compound & symmetry & expt. & functional & E_f [eV atom⁻¹] \\
\hline
intermetallic La4RhZn3 & P4/mmm, #123 & - & r2SCAN meta-GGA & -0.4 \\
Mg4CdIn3 & P4/mmm & - & r2SCAN meta-GGA & -0.1 \\
rhodium tin telluride RhSnTe & P21/c, #14 & - & r2SCAN meta-GGA & -0.5 \\
cesium plutonium oxide CsPuO2 & R-3m, #166 & - & r2SCAN meta-GGA & -2.6 \\
InSr2SbTe5 & Cmc21, #36 & - & r2SCAN+rVV10 & -1.0 \\
cubic Cu3N & - & formation enthalpy 17.8 kcal/mol (298 K) & r2SCAN meta-GGA & 0.2 \\
VI2 & R-3m & VI2 (P-3m1): formation enthalpy -263.8 kJ/mol (298 K) & r2SCAN+U+rVV10 & -0.8 \\
intermetallic Mn5Ir & Cmmm, #65 & - & r2SCAN meta-GGA & -0.2 \\
LuFe4Al8 & I4/mmm & - & r2SCAN meta-GGA & -0.4 \\
Ba2Ca2P2S & I4/mmm & - & r2SCAN+rVV10 & -1.5 \\
intermetallic TiAgAl2 & P4/mmm, #123 & - & r2SCAN meta-GGA & -0.3 \\
strontium thorium niobium oxide SrThNb2O8 & I-4, #82 & - & r2SCAN meta-GGA & -3.4 \\
RbBeInF6 & P21/m & - & r2SCAN meta-GGA & -3.1 \\
Rb8As2Te & Immm, #71 & - & r2SCAN+rVV10 & -0.6 \\
magnesium gold zinc phosphide Mg3Au2Zn2P4 & P-3m1, #164 & - & r2SCAN meta-GGA & -0.4 \\
intermetallic Zn2InGa9 & I41/amd, #141 & - & r2SCAN meta-GGA & 0.1 \\
cesium thallium nickel bromide CsTlNiBr4 & P21/m, #11 & - & r2SCAN+U+rVV10 & -1.1 \\
intermetallic AgAl3 & P2/c, #13 & - & r2SCAN meta-GGA & 0.0 \\
Ba3SrCa2W2O12 & P1 & - & r2SCAN meta-GGA & -3.1 \\
yttrium aluminum selenide Y4AlSe3 & Cmmm, #65 & - & r2SCAN+rVV10 & -1.6 \\
OsO2F3 & P21/c, #14 & - & r2SCAN+rVV10 & -1.5 \\
C10H8Ag3ClN2O4S2 & C2/c, #15 & - & r2SCAN+rVV10 & 0.0 \\
BaCuGe2 & R-3m & - & r2SCAN meta-GGA & -0.4 \\
potassium lutetium molybdenum oxide KLuMo2O8 & P-3m1, #164 & - & r2SCAN meta-GGA & -2.6 \\
MgNiCo3O8 & R-3m & - & r2SCAN+U & -1.3 \\
intermetallic Er3Ga5 & Pnma, #62 & - & r2SCAN meta-GGA & -0.7 \\
La10Ge3P3 & P-62m & - & r2SCAN meta-GGA & -1.0 \\
Li3Fr2At5 & C2/m, #12 & - & r2SCAN+rVV10 & -1.3 \\
C13H12N4O2 & P-1, #2 & - & r2SCAN+rVV10 & -0.1 \\
bismuth cobalt oxide Bi2Co2O7 & Fd-3m, #227 & - & r2SCAN+U & -1.1 \\
strontium calcium zinc germanide SrCaZnGe & F-43m, #216 & - & r2SCAN meta-GGA & -0.5 \\
yttrium copper germanide YCuGe3 & P2/m, #10 & - & r2SCAN meta-GGA & -0.4 \\